Computed values

We ran DFT-HSE06 on MgSn<sub>2</sub>S<sub>3</sub> (space group Pnma) and found that its calculated band gap is 2.08 eV.